* ZrPdSn (F-43m), V<sub>Zr</sub> (q = 0) center: r²SCAN with the RPA's correction Zr vacancy formation energy with RPA correction 5.10 eV